Task: estimate the r²SCAN result for AgAuIn4 (P4/mmm).
Answer: dNN(Au–In) 2.85 angstrom and dNN(Ag–In) 2.86 angstrom